Calculated properties

compound & space group & system & functional & activation barrier for silver vacancy migration in three dimensions [eV] \\
\hline
Ag₂ZrCl₆ & P3̄1m & ion: Ag, by: vacancy, directions: 3 & PBEsol (on a learned potential's structures, which DFT didn't relax again where its forces were small, with any size correction from that potential's own relaxations) & 0.27 \\